First-principles data

When Ni$_{2}$Ge (space group P6$_{3}$/mmc, #194) ((0001) plane strained biaxially by +1%) is calculated with PBEsol, the lowest ω$_{opt}$(Γ) (< 0 if imaginary) is 86.62 cm⁻¹.
When MgAu$_{2}$Ga (space group P4/mmm, #123) is calculated with HSE06, the lowest ω$_{opt}$(Γ) (< 0 if imaginary) is 35.57 cm⁻¹.
When CaPtWO$_{6}$ (space group P312, #149) is calculated with HSE06, the lowest ω$_{opt}$(Γ) (< 0 if imaginary) is 108.3 cm⁻¹.
We ran PBEsol on Li$_{2}$RaSiS$_{4}$ (space group I-42m, #121) and found that its lowest ω$_{opt}$(Γ) (< 0 if imaginary) is 79.70 cm⁻¹, its orientationally averaged electronic relative permittivity ε$_{r}$,∞ is 4.720, its n$_{avg}$ (long-wavelength limit, mean over directions) is 2.172 and its birefringence Δn (n$_{e}$ − n$_{o}$) is 0.021.
We ran PBEsol on Mn$_{2}$B (space group I4/mcm, #140) ((100) plane strained biaxially by +2%) and found that its lowest ω$_{opt}$(Γ) (< 0 if imaginary) is 215.9 cm⁻¹.
When Sc$_{3}$In$_{3}$Ga$_{2}$N$_{8}$ (space group P2/m, #10) (under biaxial strain of +2.4% in the (010) plane, other dimensions fixed) is calculated with r2SCAN, the lowest ω$_{opt}$(Γ) (< 0 if imaginary) is -93.34 cm⁻¹, the orientationally averaged electronic relative permittivity ε$_{r}$,∞ is 8.896 and the n$_{avg}$ (long-wavelength limit, mean over directions) is 2.982.
When Li$_{4}$SrAs$_{2}$ (space group R-3m, #166) is calculated with PBEsol, the lowest ω$_{opt}$(Γ) (< 0 if imaginary) is 89.35 cm⁻¹.
We ran r2SCAN on Cs$_{2}$RbTlF$_{4}$ (space group P2/m, #10) and found that its lowest ω$_{opt}$(Γ) (< 0 if imaginary) is -32.95 cm⁻¹.
We ran r2SCAN on Ti$_{2}$Cr (space group Cmcm, #63) ((001) plane strained biaxially by -1.5%) and found that its lowest ω$_{opt}$(Γ) (< 0 if imaginary) is 117.8 cm⁻¹.
We ran r2SCAN on Cu2ZnSnS2Te2 (space group Fmm2) (at 2 GPa) and found that its lowest ω$_{opt}$(Γ) (< 0 if imaginary) is 52.78 cm⁻¹.
When WNb$_{3}$C$_{3}$ (space group R3m, #160) is calculated with PBEsol, the lowest ω$_{opt}$(Γ) (< 0 if imaginary) is 78.28 cm⁻¹, the ab-plane electron-phonon resistivity at 300 K is 31.20 uOhm cm, the 300 K lattice-scattering resistivity along c is 49.20 uOhm cm, the electron-phonon mass enhancement parameter λ is 0.434 and the mean free path of electrons at 300 K is 4.762 nm.
When AlB2-type YSi$_{2}$ (shear strain of +3.6% between the [0001] and [1-100] directions) is calculated with SevenNet-0 (machine-learned potential), the lowest ω$_{opt}$(Γ) (< 0 if imaginary) is -30.83 cm⁻¹.
When InGaNSb (space group Pmn21) is calculated with PBEsol, the lowest ω$_{opt}$(Γ) (< 0 if imaginary) is 42.29 cm⁻¹.
When In2SnTeO8 (space group Cmmm) (at 6 GPa) is calculated with HSE06, the lowest ω$_{opt}$(Γ) (< 0 if imaginary) is 82.06 cm⁻¹.
We ran r2SCAN on CuIn2PSe2 (space group I-4m2) and found that its lowest ω$_{opt}$(Γ) (< 0 if imaginary) is 51.46 cm⁻¹, its isotropic average of the lattice thermal conductivity tensor at 300 K is 9.493 W m⁻¹ K⁻¹, its phonon thermal conductivity κ$_{ph}$ in the plane normal to c at 300 K is 10.26 W m⁻¹ K⁻¹ and its average κ$_{L}$ at 300 K (isotopically pure) is 9.549 W m⁻¹ K⁻¹.
We ran SevenNet-l3i5 (machine-learned potential) on GeZr$_{2}$O$_{6}$ (space group Cm, #8) and found that its lowest ω$_{opt}$(Γ) (< 0 if imaginary) is 106.2 cm⁻¹.
We ran PBEsol on MgZn$_{4}$S$_{2}$Se$_{3}$ (space group R3m, #160) and found that its lowest ω$_{opt}$(Γ) (< 0 if imaginary) is 35.10 cm⁻¹.
When La$_{4}$SnGe$_{3}$ (space group Cm, #8) ((010) plane strained biaxially by -2%) is calculated with PET-OMat-S (machine-learned potential), the lowest ω$_{opt}$(Γ) (< 0 if imaginary) is 52.94 cm⁻¹.
We ran MACE-MPA-0 (machine-learned potential) on FeSi (space group P6/mmm, #191) and found that its lowest ω$_{opt}$(Γ) (< 0 if imaginary) is 82.54 cm⁻¹.
We ran r2SCAN on Co$_{2}$NbSi$_{2}$ (space group I4/mmm, #139) (under biaxial strain of +2.4% in the (100) plane, other dimensions fixed) and found that its lowest ω$_{opt}$(Γ) (< 0 if imaginary) is 128.3 cm⁻¹.
We ran HSE06 on In3Al3P2As4 (space group P3m1) and found that its lowest ω$_{opt}$(Γ) (< 0 if imaginary) is 34.39 cm⁻¹.
We ran Stillinger-Weber (force field) on cadmoselite (CdSe) ((10-10) plane strained biaxially by -1%) and found that its lowest ω$_{opt}$(Γ) (< 0 if imaginary) is 73.98 cm⁻¹.
We ran r2SCAN on Y$_{2}$HfTi$_{3}$Ir$_{4}$ (space group C222, #21) (uniaxially strained by -1.6% along [100]) and found that its lowest ω$_{opt}$(Γ) (< 0 if imaginary) is 72.41 cm⁻¹.
We ran PBEsol on Au$_{2}$CuIn (space group I4/mmm, #139) and found that its lowest ω$_{opt}$(Γ) (< 0 if imaginary) is 66.73 cm⁻¹.